DFT results

- rhombohedral CsCrSe<sub>2</sub>(11-20) surface (R-3m, no. 166), film 5.8 angstroms in thickness: hybrid DFT (HSE06) work function Φ 3.45 eV
- orthorhombic Fe<sub>2</sub>GeO<sub>5</sub>(001) surface (Cmcm, no. 63), film 14.2 angstroms in thickness: DFT (r2SCAN) (remark: doubtful) work function Φ 6.43 eV
- cubic MoCo<sub>2</sub>Al(110) surface (Fm-3m, no. 225), film 10.3 angstroms in thickness: DFT (r2SCAN) work function Φ 4.82 eV
- trigonal La<sub>3</sub>GeS<sub>2</sub>(11-20) surface (P-3m1, no. 164), film 6.4 angstroms in thickness: DFT (PBEsol) work function Φ 3.00 eV